- Mg2Sc2AlGaO8 in Pm: DFT-LDA ΔH_mix relative to MgScGaO4 (R3m) and MgScAlO4 (R3m) -0.352 meV per atom